1. amorphous MoO3 with 4.1 OH/nm² (model of the native oxide on Mo), acetic acid adsorbed, in-plane cell area 1.46 nm²: transition-state theory on rev-vdW-DF2//r2SCAN+rVV10 (remark: not checked against measurements; one patch of a glass that a learned potential made) Arrhenius activation energy of molecular desorption (250 °C) 0.94 eV, log10 of the rate constant of molecular desorption in s⁻¹ (150 °C) 6.3, log10 of the rate constant of molecular desorption in s⁻¹ (250 °C) 8.5, log10 of the rate constant of molecular desorption in s⁻¹ (350 °C) 9.9, log10 of the rate constant of molecular desorption in s⁻¹ (450 °C) 10.9
2. amorphous SiO2 with 4.1 OH per nm², tricarbonyl(cycloheptatriene)molybdenum adsorbed on a full inhibitor layer of trimethoxy(propyl)silane (bound by Si(nPr)(OMe)3 + H* → SiC5H13O2* + CH4O; 2.8 per nm²), less one molecule per cell,, 1.45 nm² cell: transition-state theory on ωB97M-V//r2SCAN+rVV10 (remark: not checked against measurements; one patch of a glass that a learned potential made; the slab has a lower form; with estimated vibrations) Arrhenius activation energy of molecular desorption (250 °C) 0.92 eV, log10 of the rate constant of molecular desorption in s⁻¹ (150 °C) 7.0, log10 of the rate constant of molecular desorption in s⁻¹ (250 °C) 9.1, log10 of the rate constant of molecular desorption in s⁻¹ (350 °C) 10.5